Computed values

GaPd₄Sn₃Sr₂ (P4̄m2, No. 115) was studied in r2SCAN, where its bare Drude plasma energy equals 4.90 eV, its minimum unscreened plasma energy over polarizations equals 3.86 eV, its lowest plasmon frequency equals 12.07 eV, its plasmonic quality factor −ε1/ε2 at 633 nm equals 1.4, its solar absorptance αs (opaque) equals 30 % and its fraction of daylight transmitted by a 10-nm-thick film equals 46 %.
Within r2SCAN, AlTaTi₂ (P4/mmm, No. 123) is found to have a shear modulus of 54.9 GPa, a tensile modulus of 143 GPa, a Poisson's ratio σ of 0.30, a ρ of 7.42 g/cc, a B of 121 GPa and a Ranganathan–Ostoja-Starzewski anisotropy index of 2.3.
CoO₆Pt₂ (P3̄1m, No. 162) was studied in r²SCAN+U, where its Js equals 0.60 T and its spin polarization of the density of states at the Fermi level equals -89 %.
As₂BiS₄ (P1, No. 1) was studied in r²SCAN+rVV10, where its elastic stiffness C24 equals -4.8 GPa, its elastic stiffness C25 equals 3.2 GPa, its elastic stiffness C26 equals -1.1 GPa, its elastic stiffness C34 equals -6.0 GPa, its elastic stiffness C35 equals 10.2 GPa and its elastic stiffness C36 equals 1.3 GPa.